First-principles data

At the rev-vdW-DF2 level, atomic hydrogen on the aluminum/rhodium-terminated RhAl(110) surface precovered with iodine at 4.9 atoms/nm² (periodic surface cell of 1.01 square nanometres) shows a shortest H–Rh bond length between adsorbate and surface of 1.83 Å and a shortest H–Al bond length between adsorbate and surface of 1.93 Å.